At the rev-vdW-DF2 level, cyclo[C(CH₂CH₃)CH₂CHCHCHCH]* on Ru(101̄1) shows a shortest C–Ru bond length between adsorbate and surface of 2.12 angstrom and a longest C–C bond in the adsorbed species of 1.52 angstrom.